compound  space group  case  theory  remark  result
monoclinic HfO2(010) between Mo(110) electrodes  -  Mo atom (bonded to 13 Mo at 2.54 to 3.25 Å; 2.2 Å into the electrode from the electrode's outer plane) in a stack  r²SCAN ΔSCF  atoms' shifts narrowly missed their lab check; one small model of the interface  Mo 3d5/2 CEBE (zero at E_F, scale calibrated to one measured line) 228.10 eV; ΔE_B(Mo 3d) relative to the mean line inside the electrode -0.03 eV
α-quartz SiO2(0001) with 9.7 geminal silanols per nm²  -  C atom (bonded to 3 H and Al; one of 2 alike) of intact adsorbed AlMe2(OiPr), coverage 0.70 per nm²  r²SCAN ΔSCF on r²SCAN+rVV10 geometries  its lab check passed, but had no case like this  C 1s XPS peak position on a binding-energy scale zeroed at the adsorbate-free surface's vacuum level and calibrated with one measured line 288.56 eV
gaseous Cu(OH)(Me-amd)  -  name: (N,N'-dimethylacetamidinato)(hydroxo)copper  binary-encounter-Bethe (BEB) theory on Hartree-Fock orbitals with an ωB97M-V threshold  not checked against measurements; Hartree-Fock's electronic state may differ from DFT's  Maxwellian-averaged ionization rate coefficient at an electron temperature of 2 eV 5.6e-16 m³/s; Maxwellian-averaged ionization rate coefficient at an electron temperature of 3 eV 3.6e-15 m³/s; Maxwellian-averaged ionization rate coefficient at an electron temperature of 5 eV 2.1e-14 m³/s; Maxwellian-averaged ionization rate coefficient at an electron temperature of 10 eV 1.1e-13 m³/s
YGa2  P6/mmm  -  r²SCAN + Boltzmann transport with electron-phonon scattering  this method missed its lab check; the lattice has imaginary phonons at 295 K in one or more functionals; the phonons aren't converged  electron-phonon resistivity at 295 K along [100] 22.8 μΩ-cm; c-axis phonon-limited resistivity at 295 K 48.6 μΩ-cm; electron-phonon resistivity ρ_e-ph at 295 K (inverse of the orientationally averaged conductivity) 27.7 μΩ-cm; phonon-limited electron mean free path at 295 K, calculated as ρλ divided by the phonon-limited resistivity 5.51 nm
single gold atom on the (111) face of aluminum  -  -  r²SCAN+rVV10  this method missed its lab check on metal adatoms  adatom binding energy relative to the free atom (negative = bound) -3.699 eV
Ir(111), with a quarter layer of O in fcc hollows (2×2)  -  surface Ir atom (bonded to H and 9 Ir; 1.2 Å below the adsorbate-free surface's top heavy atom) beside reacted CH2 (split into CH (on Ir and O) and H (on Ir)), coverage 0.98 per nm²  r²SCAN ΔSCF on r²SCAN+rVV10 geometries  other products may be lower  iridium 4f7/2 electron binding energy below the Fermi level after calibration against a single experimental peak 60.43 eV; XPS chemical shift of Ir 4f7/2 from the substrate component -0.38 eV; ΔBE_initial(Ir 4f7/2) vs. substrate peak -0.56 eV; final-state relaxation term in BE(Ir 4f7/2) − BE(substrate Ir 4f7/2) 0.18 eV
the gas-phase insertion Pt(CH3)3Cp + SiH2 → Pt(SiH2CH3)(CH3)2Cp  -  -  transition-state theory with Eckart tunneling on ωB97M-V//ωB97X-D3(BJ)  this method missed its lab check on rates; may be far slower at low pressure  base-10 logarithm of the limiting high-pressure rate constant k_∞ in cm³ molecule⁻¹ s⁻¹ at 100 °C -17.3; base-10 logarithm of the limiting high-pressure rate constant k_∞ in cm³ molecule⁻¹ s⁻¹ at 200 °C -16.8; base-10 logarithm of the limiting high-pressure rate constant k_∞ in cm³ molecule⁻¹ s⁻¹ at 300 °C -16.5; base-10 logarithm of the limiting high-pressure rate constant k_∞ in cm³ molecule⁻¹ s⁻¹ at 400 °C -16.2
Sc:Hf0.5Zr0.5O2 in the antipolar Pbca phase, 6.25 cation% Sc, with compensating V_O on 1.56% of O sites  -  on a (111) polar-phase template at +1% epitaxial strain, in its own energetically favored orientation, one Hf15Zr15Sc2O63 quasirandom configuration  r²SCAN+rVV10  not checked against measurements  short lattice constant of the pseudocubic cell 5.039 angstrom; pseudocubic lattice parameter b_pc, with a_pc ≤ b_pc ≤ c_pc 5.104 angstrom; longest pseudocubic axis 5.250 angstrom
a-Si2N2O  -  reaction Si-O + NH3 → Si-NH2 + H-O of one molecule with one Si-O bond, representative scissile bond of 1.61 Å, attacked Si center bearing 3 O and 1 N, departing O 2-fold coordinated by Si with a bond angle of 122°  PBE0-D3(BJ) on r²SCAN+rVV10 geometries  barely checked against measurements; a learned potential made the glass; probably about 0.2 eV too low, to judge by coupled cluster on molecules; the attacked bond doesn't fully break  relative TS energy ΔE_TS (w.r.t. the gas-phase reactant and guest-free glass) 2.87 eV
amorphous InZnO_x (In/Zn = 1/5)  -  O atom (neighbours Zn at 1.92 Å (which has 3 O), Zn at 1.95 Å (4 O), Zn at 1.97 Å (4 O), Zn at 2.11 Å (4 O); 3.3 Å from the defect) at an O vacancy holding one H (charge 0; as H on metal; the missing O was bonded to 2 In and 1 Zn; nearest metals In at 2.3 Å, Zn at 2.5 Å, Zn at 2.6 Å, In at 2.7 Å and In at 2.8 Å)  HSE06 on r²SCAN geometries  a learned potential made the glass; the structure isn't a minimum in HSE06; this form is never the stable one in HSE06  N_s↑ − N_s↓ in the atom's PAW sphere 0.003 electrons; p contribution to the atom's net spin in its projector augmented-wave (PAW) sphere 0.045 electrons
elementary step PH3* + * → PH2* + H* on Rh(211)  -  -  harmonic transition-state theory on RPBE//rev-vdW-DF2  the saddle is mainly another motion than the bond's breaking  log10 of the forward rate constant in s⁻¹ at 200 °C 9.1; log10 of the forward rate constant in s⁻¹ at 300 °C 9.6; log10 of the forward rate constant in s⁻¹ at 400 °C 10.0; log10 of the reverse rate coefficient in s⁻¹ per surface site at 300 °C, for unit coverages of the reacting species 1.9; reactive sticking coefficient at 300 °C (log10) 0.0
breaking of the Si-Ge bond in a cluster model of SiGe, Si(GeH3)F2-GeH3, on reaction with F⁻ in the aqueous phase  -  3 additional explicit water molecules, 1 M etchant, associative pathway, not the lowest path found  ωB97M-V/C-PCM//B3LYP-D4  this method missed its lab check; rough, as a constrained structure stands in for a saddle; ωB97M-V's barriers for Ge and SiGe are far above those from measured etch rates  Gibbs free energy barrier at 25 °C (largest rise from the reactants or any preceding minimum) 42.0 kJ mol⁻¹
orthorhombic GeSe  -  Cr_i  r²SCAN+rVV10  -  shortest Cr–Ge bond length, q = +2 2.48 angstrom; shortest Cr–Se bond length, q = +1 2.49 angstrom; shortest Cr–Se bond length, q = 0 2.39 angstrom
adsorbate-free Cu (111) facet  -  surface Cu atom (bonded to 9 Cu, and to F of the adsorbate; level with the adsorbate-free surface's top heavy atom; one of 3 alike) beside intact adsorbed MoF6, adsorption density 1.14 nm⁻²  RPBE ΔSCF on r²SCAN+rVV10 geometries  its lab check passed, but had no case like this  copper 2p3/2 electron binding energy below the Fermi level after calibration against a single experimental peak 932.20 eV; XPS chemical shift of Cu 2p3/2 from the substrate component -0.61 eV
gas-phase ion-pair formation e⁻ + SH(OiPr) → SH⁻ + OiPr⁺ (rearranged) + e⁻  -  -  B2GP-PLYP-D3(BJ)//ωB97X-D3(BJ)  not checked against measurements  0 K thermochemical limit for the reaction 5.96 eV
polar orthorhombic HfO2 containing Zr on 25% of the cation sites in a planar arrangement, adjacent cation planes normal to the a axis being filled in turn  -  fully relaxed Hf24Zr8O64 supercell  DFT-HSE06  -  ⟨ε^S⟩, static relative permittivity 21.7; clamped static relative permittivity along a (long axis) 19.0; strain-clamped static dielectric constant ε_bb 23.6; ε_cc(0) at fixed strain, c being the polar axis 22.5
thermal ALD of molybdenum films on Mo(110) from Mo(C6H6)2, with O2 as the second reactant  -  doses: 10 Pa for 2 s then 100 Pa for 10 s, with 5 s purges  a mean-field microkinetic model on optB88-vdW//rev-vdW-DF2 (worse than guessing on published processes)  this model missed its lab check; the model has no sink for the precursor's carbon, so any that stays limits growth; saturation is unsure, as dense layers rebuild the surface; no growth of Mo, with solid MoO2 favoured; that may be false, as this functional puts deposition too far uphill; the lack of growth may be false, as a ligand can't leave in the model  net Mo growth per cycle at 100 °C 0.00 atoms/nm²; net Mo growth per cycle at 200 °C 0.00 atoms/nm²; net Mo growth per cycle at 300 °C 0.00 atoms/nm²
H3PO4-mediated Si–N bond scission in the SiCN model cluster Si(NH2)3-N(CH3)SiH3 in water  -  1 M etchant, 3 more waters treated explicitly, associative channel  PBE0-D3(BJ)/SMD//B3LYP-D4  this method missed its lab check  ΔG of the reactant complex vs. separated reactants (25 °C) -24.7 kJ mol⁻¹; first transition-state free energy with respect to infinitely separated reactants (silicon–oxygen bond formation and hydrogen transfer, 25 °C) 4.4 kJ mol⁻¹; ΔG(INT1, adduct) at 25 °C relative to separated reactants -74.4 kJ mol⁻¹; free energy of the second transition state (2 hydrogen transfers) with respect to the isolated reactants at 25 °C -32.0 kJ mol⁻¹; Gibbs energy ΔG of the 2nd intermediate (addition complex) relative to the infinitely separated reactants at 25 °C -41.5 kJ mol⁻¹; Gibbs free energy of TS3 (2 H transfers) relative to the separated reactants at 25 °C -39.0 kJ mol⁻¹
gas-phase reaction Ta(N(CH3)2)5 → Ta(CH3NCH2)(N(CH3)2)3 + HN(CH3)2  -  -  PBE0-D3(BJ)  the same calculation in ωB97M-V missed its lab check on main-group barriers  single-step activation enthalpy at 298 K 127.2 kJ mol⁻¹; activation entropy ΔS‡ at 298 K, 1 bar, one step 16 J/(mol K)
gaseous SiCl3SiClSiCl3  -  -  ωB97M-V//ωB97X-D3(BJ)  not checked against measurements  EA (adiabatic) 3.58 eV
gaseous BiH2(NH2)  -  -  PBE0-D3(BJ)  -  d_min(Bi-H), central atom to ligand 1.787 angstrom; longest center-to-ligand Bi-H distance 1.804 angstrom; distance from the central Bi to the ligand N atom 2.148 angstrom; q(Bi) of the central atom, IAO 0.60 e; Bader charge of the central Bi atom 1.07 e
an interstitial N2 molecule in amorphous In-Ga-Zn oxide (In:Ga:Zn = 3:1:2)  -  charge 0, as an N2 molecule, with N bonded to In at 2.56 Å, and N bonded to no metal  DFT-r2SCAN  a learned potential made the glass  N–N bond length 1.095 angstrom; highest defect-mode frequency in the harmonic, fixed-host approximation 2365 cm⁻¹; avg. Bader charge per atom of that N -0.06 e
InGaZnO4  P2/m, monoclinic  H_i–Li_Zn center, Ga and Zn ordered in rows, charge +1, spin 1/2, about C1 symmetry, nucleus: H with 1 O at 0.99 Å and 1 Li at 1.82 Å, part of the defect, 3.1 Å from the atom with the most spin  DD-PBE0 on HSE06 geometries  -  isotropic hyperfine constant a of the ¹H nucleus 0.01 MHz; ¹H anisotropic hyperfine constant b (A∥ = a + 2b) 1.99 MHz; site spin magnetisation (Voronoi-cell integration) -0.001 electrons
ion-pair production in the gas phase (e + ReH4 → ReH3⁺ + H⁻ + e)  -  -  ωB97M-V//ωB97X-D3(BJ)  not checked against measurements  0 K thermochemical limit for the reaction 9.78 eV
amorphous InZnO_x (In/Zn = 1/1)  -  In atom (neighbours O at 2.11, 2.15, 2.25 and 2.31 Å; H at 1.80 Å; nearest metal Zn at 3.06 Å; 1.8 Å from the defect) at an O vacancy holding one H (charge -1; as H on metal; the missing O was bonded to 2 In and 1 Zn; nearest metals In at 1.9 Å, Zn at 2.1 Å, In at 2.2 Å, In at 3.2 Å and Zn at 3.6 Å)  r²SCAN ΔSCF  not checked against measurements; a learned potential made the glass; the structure isn't a minimum in HSE06; it may ionize in a larger cell; metals trap two of the electrons, and in HSE06 such forms are almost never as stable as charge +1; without the cell's charged background, about 0.2 eV higher per unit of positive charge  XPS chemical shift ΔE_b of the In 3d level relative to its mean in the defect-free film 0.52 eV
SiH2N(CH3)2* on Si-terminated IrSi(011) (setting with b < a < c)  -  -  rev-vdW-DF2  some starts fell apart, so it may be short-lived  net Bader charge of the adsorbate 0.35 e; adsorbate-induced work function change, one adsorbate per 1.57 nm² -0.77 eV; maximum harmonic vibrational wavenumber of the adsorbate 3013 cm⁻¹
antipolar Pbca phase of Hf0.5Zr0.5O2 with 18.8% Ce substitution on the cation sublattice  -  fully relaxed, single Hf13Zr13Ce6O64 SQS  r²SCAN+rVV10  -  short lattice constant of the pseudocubic cell 5.109 angstrom; pseudocubic lattice parameter b_pc, with a_pc ≤ b_pc ≤ c_pc 5.146 angstrom; longest pseudocubic axis 5.291 angstrom
a-SiO2/1L-MoS2 heterostructure  -  O atom (bonded to 2 Si at 1.62 to 1.63 Å with an angle of 132°; 7.5 Å into the amorphous SiO2 from the interface) in a stack  PBEsol ΔSCF on HSE06+D3(BJ) geometries  atoms' shifts narrowly missed their lab check; one small model of the interface  O 1s BE shift (reference: mean peak position inside the amorphous SiO2 film) 0.11 eV; O 1s binding-energy shift in the initial-state approximation, referenced to the mean line inside the amorphous SiO2 layer 0.12 eV; electronic relaxation contribution to the O 1s BE shift from the average over interior oxygen atoms of the amorphous SiO2 -0.01 eV
atomic C adsorbed on Al/Sc-terminated Al3Sc(111) precovered with 14.6 N per nm²  -  1.16 nm² cell  RPBE//rev-vdW-DF2  the same calculation in rev-vdW-DF2 missed its lab check on clean surfaces; the surface itself rearranges; the layer rearranges into a higher form than its reference, and a lower one may exist; the layer has a lower arrangement that the search missed; may include a further rebuilding of the surface  ΔE_form (ref. CH4(g) and H2(g)) 0.63 eV
interstitial Cu in amorphous Hf2Si2O5N2  -  q = -1 e, Fermi level in mid-gap, arithmetic mean over the global-minimum sites of the cells  HSE06 on r²SCAN geometries  not checked against measurements; a learned potential made the glass  solution energy relative to a free copper atom -0.51 eV
one Ar atom on free-standing monolayer h-BN with a four-atom hole (one N and its three neighbours) whose 6 rim atoms each carry one H  -  in its physisorption well  HSE06-D3(BJ) on r²SCAN+rVV10 geometries  -  theoretical E_LUMO − E_HOMO at Γ (74 sheet atoms per periodic cell) 5.52 eV
reaction Mo((CH3)3CN)2(N(CH3)2)2* → Mo(CH3C(CH2)(CH3)N)((CH3)3CN)(N(CH3)2)2* + H* on Si-terminated hexagonal MoSi2(10-11)  -  -  optB88-vdW//rev-vdW-DF2  the same calculation in rev-vdW-DF2 missed its lab check; a lower path, on which other bonds change too, may exist  forward activation barrier from the adsorbed reactant 1.70 eV; apparent activation barrier, referenced to the gas-phase reactant -0.70 eV